the lanthanum palladium germanide LaPdGe2 (Cmcm, No. 63) was studied in SCAN+rVV10, where its computed bandgap energy equals 0.0 eV.

Within MN12-L, the strontium titanium aluminum oxide Sr3TiAl2O9 (P-3m1, No. 164) is found to have a DOS within ~0.4 eV of EF of 0.498 states/eV per atom.

Within DFT-HSE06, the (100) surface of MgHgTe2 (Pmn21) (9.2 Å film) is found to have an avg. NN distance rNN of 2.758 angstrom, a film thickness (nucleus to nucleus) of 7.460 angstrom and a minimum atomic pair distance r_min of 2.741 angstrom.

The (110) face of Hf-Ti-Zn compound Hf4TiZn5 (P4/mmm, No. 123) (6.8 Å film) was studied in HISS+SOC, where its computed bandgap energy equals 0.0 eV.

An Al-on-Zn substitution (Al_Zn) (site 2 of 3) in Ba-Zn-In-Sn compound Ba2Zn4In3Sn (P-4m2, No. 115) (1 in 16) was studied in HSE12, where its DOS within ~0.4 eV of EF equals 0.319 states/eV per atom.

Within EAM (force field), the (11-20) face of Ti-Cu-Al compound TiCuAl2 (R-3m, No. 166) (5.6 Å film) is found to have a surface energy γ of 1.3 J/m².

Within DFT-HSE06, the W-Ir-Co compound WIrCo2 (Cmcm, No. 63) is found to have a computed bandgap energy of 0.0 eV.

A neutral Zr interstitial (Zr_i) in zirconium palladium arsenide ZrPd5As (P4/mmm, No. 123) (28-atom cell, from the pure elements) was studied in optB86b-vdW (remark: doubtful: it includes the strain energy of another functional's geometry), where its defect formation energy equals 1.5 eV.

Within LAK, a neutral Po interstitial in zinc-blende BePo (F-43m) (32-atom cell, Po-rich) (remark: doubtful: it includes the strain energy of another functional's geometry) is found to have a defect formation energy of 6.9 eV.

Within DFT-HSE06, Mg substituting for Ca in SrCaNb2O6 (I-42m) (1 in 4) is found to have a ΔE_sub of 2.4 eV.

Fe substituting for Ru (site 4 of 4) in Ru7Ir3 (P-6m2) (14.3% Fe) was studied in PBEsol+SOC, where its DOS within ~0.4 eV of EF equals 0.974 states/eV per atom, its total magnetization of the cell equals 2.096 Bohr magnetons, its max. atomic spin moment ms equals 2.306 Bohr magnetons and its largest absolute orbital contribution to an atom's magnetic moment equals 0.107 Bohr magnetons.

Within DFT-r2SCAN, the (001) ScBN2 surface (C2/m, No. 12) (4.9 Å film) is found to have an ionization potential of 4.6 eV.

the (11-20) Cs3F2Cl surface (P-3m1, No. 164) (11.0 Å film) was studied in DFT-HSE06, where its ionization potential equals 6.0 eV.

Within DFT-PBEsol, the Ba-In-Ga compound Ba2In5Ga3 (P-4m2, No. 115) is found to have a DOS within ~0.4 eV of EF of 0.302 states/eV per atom.

In the lab, Au (phase not stated) shows a work function of 5.2 eV (clean surface, in situ, UPS). Within DFT-HSE06, the (311) bcc gold surface (12.2 Å film) is found to have an E_vac − EF of 5.2 eV.

Na5Cl4Br (C2/m, No. 12) was studied in DFT-PBEsol (remark: doubtful), where its hole effective mass (harmonic mean over directions) equals 1.475 m_e.

the (100) TiSiNbGe3 surface (C2, No. 5) (8.6 Å film) was studied in DFT-r2SCAN, where its surface energy γ equals 1.6 J/m².

An I-on-Te substitution (I_Te) in Ag3SiTe4 (I-42m, No. 121) (1 in 16) was studied in DFT-r2SCAN, where its ΔE_sub equals -0.4 eV.

A Zn-on-Ag substitution (Zn_Ag) (next to 11 Ag and 1 As) in silver arsenide Ag8As (I4/mmm, No. 139) (1 in 24) was studied in HISS, where its DOS within ~0.4 eV of EF equals 0.251 states/eV per atom.

The (11-20) surface of SnHgS2 (P-3m1) (9.1 Å film) was studied in TM, where its electron affinity (EA) equals 4.6 eV.

Within r2SCAN+D3(BJ), a two-dimensional (2D) nanosheet of Sb6SeTe8 (C2/m, No. 12) (2 layers) is found to have an ionization potential of 4.9 eV.

Within DFT-PBEsol, a neutral S vacancy (next to 1 Ta and 2 Zr) in ZrTa2MoS8 (Pmm2) (24-atom cell) is found to have a DOS within ~0.4 eV of EF of 0.460 states/eV per atom, a total magnetization of the cell of 0.000 Bohr magnetons and a max. atomic spin moment ms of 0.000 Bohr magnetons.

Within DFT-HSE06, the manganese tin sulfide Mn2SnS4 (Cmmm, No. 65) is found to have a computed width of the largest electronic gap close to EF of 1.461 eV, a computed energy gap between occupied and unoccupied states of 1.461 eV and a max. atomic spin moment ms of 4.468 Bohr magnetons.

Within DFT (LDA), an I-on-S substitution (I_S) (site 1 of 7) in Hf3ZrS7Se (P3m1, No. 156) (1 in 28) (remark: doubtful) is found to have a total magnetization of the cell of 0.002 Bohr magnetons and a max. atomic spin moment ms of 0.000 Bohr magnetons.